First-principles data

DFT (r2SCAN) predicts that Mg₂Hg₂Zn₃CdS₈ [Pm, No. 6] has an average volume per atom of 22.6 Å³/atom.
PET-OMAD-S (machine-learned potential) predicts that LaRhBN [P4/nmm, No. 129] has an elastic modulus C11 of 214.6 GPa, an elastic modulus C12 of 119.7 GPa, an elastic modulus C13 of 82.58 GPa, an elastic modulus C33 of 281.0 GPa and an elastic modulus C44 of -49.82 GPa.